Simulation summary

At the r2SCAN meta-GGA level, Br2ClHNa4 (space group P2/m) shows an energy of formation of -1.5 eV/atom.
According to PET-OMat-S (machine-learned potential), FeNiPt2 (space group P4/mmm) (+1% biaxial strain in the (001) plane) (remark: without LO-TO splitting) has a top optical phonon of 220 cm-1.
According to r2SCAN meta-GGA, Ge4Ni2TiZr (space group P4mm) (at 10 GPa) has a volume of 14 Å³/atom.
According to r2SCAN meta-GGA, HgSTe3Zn3 (space group P3m1) (+2.4% biaxial strain in the (10-10) plane) has an energy relative to the unstrained cell of 8.470 meV/atom and a mean in-plane stress, positive in tension of 1.999 GPa.